hybrid DFT (HSE06) run on Co₂NiGa₃ (P4/mmm) finished: calculated electronic band gap = 0.00 eV
DFT (PBEsol) run on Y₂Zr₂Se₃S₃ (Pm) finished: calculated electronic band gap = 0.00 eV
WC run on Cu₂HgSiSe₄ (I4̄2m) finished: calculated electronic band gap = 0.00 eV
hybrid DFT (HSE06) run on CdHg₄S₃Te₂ (Imm2) finished: calculated electronic band gap = 0.27 eV